DFT results

A sheet of Cu₂HfSe₃ (P2₁/m) (1L) was studied in r²SCAN+D3(BJ), where its electron effective mass equals 0.31 electron masses.